First-principles data

compound  symmetry  case  method  remark  result
4H-SiC  -  complex of boron replacing carbon and germanium replacing silicon, lowest-energy configuration for each charge state  r2SCAN meta-GGA  the spin is unsure; not checked against measurements  (0/+) charge transition level above the VBM 0.04 eV; pressure coefficient of ε(+1/0) − E_V 1 meV/GPa; ∂(E_CBM − ε(+1/0))/∂P 1 meV/GPa
Al grain-boundary diffusion in fcc Rh along the Σ5 (310)[001] symmetric tilt boundary  -  -  DFT (PBEsol)  the same calculation in r2SCAN missed its lab check; may depend on the cell's width  Arrhenius activation energy for diffusion along [001], including any point-defect formation term 2.29 eV; change in diffusion activation energy from bulk to boundary (direction of lowest activation energy) -1.52 eV; minimum Q_gb plus segregation energy, relative to lattice diffusion -1.73 eV
CH2CH* → CH2* + CH* on Si/Ti-terminated Ti5Si3(0001)  -  -  r²SCAN+rVV10//rev-vdW-DF2  the same calculation in rev-vdW-DF2 missed its lab check; run without spin, with rev-vdW-DF2's change with spin added; the program warned about an electronic state  energy barrier for the surface reaction from the adsorbed initial state 1.10 eV
ZnInGaO4  R3m  Y on In's site, ordered model, neutral, 1e20 defects/cm³  r²SCAN + T-matrix and Boltzmann transport  this method missed its lab check; the real, disordered material conducts heat much less well  average defect scattering rate of 2 THz phonons from the force-constant difference alone 1.8 ns⁻¹
Ge(100)-(2×1), with one OH and one H on each dimer, and every OH on the same side of the row  -  band of the Ge-O stretch of OH bonded to Ge (2 modes per cell) at the reacting site after the step O-H* + Hf(NEtMe)4 → O-Hf(NEtMe)3* + HNEtMe, 1.3 nm² cell  DFT (PBEsol)  not checked against measurements; the product may have lower forms  per-cell infrared absorption intensity for light polarized normal to the surface 22 km/mol
HfZrO4 (hafnium zirconium oxide)  Pc, No. 7  cobalt replacing hafnium, polar orthorhombic phase, Hf and Zr in alternate (001) planes, charge -1, spin 2, about C1 symmetry, nucleus: Co with 6 O at 1.86 to 2.22 Å, part of the defect and with the most spin  HSE06 hybrid DFT  transition-metal guests' couplings missed their lab check; the orbital term is left out, and may be large  ⁵⁹Co HFC principal value A_ii of least magnitude -67.7 MHz; ⁵⁹Co principal hyperfine coupling constant (second largest in magnitude) -199 MHz; principal value of A(⁵⁹Co) with the largest absolute value -218 MHz; core-polarization contribution to the isotropic hyperfine coupling of ⁵⁹Co -207 MHz
H interstitial near the interfaces of a ZrO2/SiO2/Si(001) gate stack  -  0.7 Å into the amorphous SiO2 from interface 1, the upper (001) face of Si against SiO2, bonded to 2 Si at charge +1, bonded to 1 Zr at charge -1  HISS  one site in one model; one charge is only metastable; its rebonding leaves an atom further out short of a bond; its depth differs with its charge; the same calculation in HSE06 missed its lab check  ε(0/-1) − E_VBM, Si -0.34 eV
Zr  P63/mmc  Sc migration by the vacancy mechanism, on Zr's site, paired with a vacancy of Zr  r2SCAN meta-GGA  -  local magnetic moment on Sc in the transition state 0 μ_B; defect relaxation volume in the saddle-point configuration -10.9 Å³; d_min(Sc-Zr) at the TS 2.99 Å
reaction Ru(cymene)(chd)* → Ru(cymene)* + chd* on Ru(10-15) precovered with 5.9 CO per nm²  -  1.69 nm² cell, chd: 1,3-cyclohexadiene, cymene: p-cymene  harmonic transition-state theory on r²SCAN+rVV10//rev-vdW-DF2  the same calculation in rev-vdW-DF2 missed its lab check on clean surfaces' barriers; any barrier to entering the layer is left out; may be too fast, as any rise to the separated fragments isn't counted  log₁₀ of the reaction probability per gas-surface collision at 300 °C, without blocking by the layer 0.0
layered hexagonal (held flat) AlN with Zn on 16.7% of the cation sites and Zr on 16.7% of the cation sites  -  clamped to the wurtzite phase's (0001) plane at 0% biaxial strain, one quasi-random Al32Zn8Zr8N48 cell  DFT (PBEsol)  not checked against measurements  energy relative to the wurtzite film 276.5 meV per formula unit
MgO (magnesium oxide)  -  complex of gallium replacing magnesium and gallium replacing magnesium, lowest-energy configuration for each charge state  DD-r²SCAN  not checked against measurements  algebraically smallest eigenvalue of P_ij, the elastic dipole tensor, in the 0 charge state (positive if the crystal expands) 11.3 eV; middle principal value of the elastic dipole tensor P_ij at q = 0 (positive = expands the crystal) 14.0 eV; maximum eigenvalue of the elastic dipole tensor P_ij for q = 0 (positive = expansive) 15.9 eV
antipolar o-HfO2 (Pbca) with 6.25% La cation substitution compensated by 1.56% vacancies on the O sublattice  -  coherent with the (111) plane of the polar phase at 0% biaxial strain, in its own most stable orientation, one SQS supercell (Hf30La2O63)  HSE06 on r²SCAN+rVV10 geometries  not checked against measurements  total energy relative to the ferroelectric orthorhombic (Pca2_1) film -5.3 meV per formula unit
anatase TiO2  I41/amd  N on O's site, net spin 2 μB at charge +3 and 1 μB at charge +2, in a metastable form at charge +3  HISS + one-dimensional multiphonon theory with HSE06 coupling  one charge is never the lowest (negative U); a lower electronic state was found; one vibration describes it poorly; the host also self-traps holes; such values missed their lab check badly, and real capture can be far faster  direct multiphonon hole capture cross-section at 300 K, charge state +2 4.2e-17 cm²
amorphous Ga-Zn mixed oxide with a molar Ga-to-Zn ratio of 1:1  -  Ga atom (with a share of the trapped electrons; neighbours O at 1.87, 1.92 and 2.12 Å; nearest metal Ga at 2.59 Å; 4.32 Å from the defect) at interstitial H (charge -1; as a hydroxyl; nearest metals Zn at 2.2 Å, Zn at 2.4 Å, Ga at 2.5 Å, Ga at 3.0 Å and Ga at 3.0 Å)  r2SCAN meta-GGA  a learned potential made the glass; metals trap two of the electrons; includes a lasting rearrangement of the glass  defect-induced increase in the s-electron population of the atom's sphere 0.11
Zn4SeS3  P-43m, No. 215  aluminum interstitial, alloy with an ordered atomic arrangement  DD-RSH-CAM  a lower state may be missing; the guest may have taken a host atom's site; this method missed its lab check  (−/+) charge transition level above the VBM 3.35 eV; (−/+) charge transition level below the CBM 0.36 eV
reaction Si3H8* → SiH3SiH2* + SiH3* on Si-terminated MnP-type RhSi(011) (axes b < a < c) precovered with 4.4 PF3 per nm²  -  surface cell area 1.58 nm²  RPBE//rev-vdW-DF2  only an estimate, as no saddle converged; it binds differently on the clean surface; the clean surface's value is doubtful  transition-state destabilisation relative to the clean surface, both energies referenced to the gas (positive = less stable) 0.69 eV
amorphous phase of In-Ga-Zn-O with 1:2:1 cation stoichiometry  -  In atom (bonded to 6 O; to 5 O without the defect; 3.97 Å from the defect) at an O vacancy holding two H (charge 0; as two H on metals; the missing O was bonded to 2 Ga and 1 Zn; nearest metals Zn at 1.7 Å, Ga at 1.9 Å, Ga at 2.1 Å, Ga at 3.1 Å and Zn at 3.3 Å)  HSE06 on r²SCAN geometries  such values missed their lab check, which had only other elements; a learned potential made the glass  QCC C_Q for In-115 250 MHz
OH-terminated amorphous Al2O3 (7.2 OH nm⁻²)  -  F atom (in a molecule with no bond to the surface; bonded to S; F-S 1.55 Å; one of 2 alike) of intact adsorbed SF4, θ = 0.90 nm⁻²  r²SCAN ΔSCF on r²SCAN+rVV10 geometries  not checked against measurements; one small patch, and a learned potential made the glass; the surface is metastable, as it has a lower form; partly dissociated, with a bond stretched by over 18%; at best metastable, as a reacted form is lower; less sure, as electrons probably drifted into a level that the hole pulls down  F 1s chemical shift referenced to F bonded to S in gas-phase SF4 (F–S 1.56 Å) -0.45 eV; final-state (screening) part of the F 1s shift (relative to F bonded to S in gaseous SF4, F-S 1.56 Å) -1.38 eV
reaction Ir(C2H4)2(acac)* + O* → Ir(CH3C(O)CHC(CH2)O)(C2H4)2* + OH* on Ir(100)  -  acac: acetylacetonate  harmonic transition-state theory on RPBE//rev-vdW-DF2  a bond is so stretched that an adsorbate may be little more than its pieces  log10 of the reverse rate constant in s⁻¹ at 300 °C, per site at unit coverages -4.1
solid Ni(C8H16N3S2)2 (C8H16N3S2 has SMILES CCN(CC)C([S-])=NC(=S)N(C)C)  -  molecular solid, space group: P21/c, formula units per primitive cell: 2  rev-vdW-DF2  this method missed its lab check on differences between like compounds; this functional's sublimation energies depend on the pseudopotentials  sublimation enthalpy ΔH_sub at 298 K 218.8 kJ/mol
O vacancy with added N near the interface of orthorhombic Hf0.5Zr0.5O2(100) on amorphous Al2O3  -  within non-crystalline Al2O3, 0.0 Å from interface no. 1  HISS  one site in one model; a metastable level in HSE06; the same calculation in HSE06 missed its lab check  Fermi energy, from the orthorhombic Hf0.5Zr0.5O2 VBM, at which charge states +3 and +2 are equally stable 2.13 eV
GaN(0001) with three OH and one H2O per four outermost Ga atoms, one on each  -  C atom (in C6H8N, which has no bond to the surface; bonded to H and 2 C; one of 5 alike) of reacted aniline (turned into C6H8N (with H from the slab, with no bond to the surface)), θ = 0.95 nm⁻²  HSE06 ΔSCF on r²SCAN+rVV10 geometries  its lab check passed, but had no case like this; the slab has an unscreened polarization field; the surface is metastable, as it has a lower form; the slab's own field lowers the top's lines by roughly 0.2 eV against the substrate's; other products may be lower  binding energy E_b of the carbon 1s level with respect to the vacuum level of the surface without adsorbates (calibrated to one measured line) 290.36 eV
amorphous In-Zn mixed oxide with a molar In-to-Zn ratio of 1:1  -  O atom (bonded to 2 In and 2 Zn; 3.31 Å from the defect) at an O vacancy (charge 0; the missing O was bonded to 1 In and 2 Zn; nearest metals Zn at 1.4 Å, Zn at 1.7 Å, In at 1.9 Å, Zn at 3.4 Å and Zn at 3.5 Å)  r2SCAN meta-GGA  such values missed their lab check; a learned potential made the glass  ¹⁷O quadrupole coupling constant (C_Q) -1.74 MHz; asymmetry parameter η of the electric field gradient tensor 0.45
GaSb (gallium antimonide)  -  sulfur replacing antimony, defect with full tetrahedral symmetry, q = +1  HSE06 at r²SCAN's lattice  -  ⟨d(S–Ga)⟩ (defect S, 4 neighbors, 64-site cell, 1 k-point) 2.558 Å